First-principles data

Task: estimate the Stillinger-Weber (force field) result for CdZnSe2 in P63mc (-3% biaxial strain in the (0001) plane).
Answer: lowest zone-centre optic mode frequency (negative when imaginary) 46.49 cm⁻¹

Q: What does PBEsol+U give for cubic BaTiO3 in Pm-3m (-2% uniaxial strain along [001]) (remark: doubtful)?
A: The directional harmonic mean hole mass ⟨1/m_h*⟩⁻¹ is 1.047 m_0.

Q: What does GW (G₀W₀@PBE) give for ordered Si0.625Ge0.375 in P-43m ((111)-plane biaxial strain: +2.4%)?
A: The calculated energy band gap is 0.77 eV.

Q: What does PBE+D3(BJ) give for Hg2Sb2Te5 in P-3m1 ((0001)-plane biaxial strain: -1%)?
A: The mean in-plane stress (negative in compression) is -0.537 GPa.